Calculated properties

Crystal; Symmetry; Method; Elastic stiffness c33 [GPa]; Elastic stiffness c44 [GPa]; Voigt-Reuss-Hill Poisson ratio ν_VRH
Hf4S3Se4Te; P3m1; HSE06+D3(BJ); 57.89; 17.59; 0.208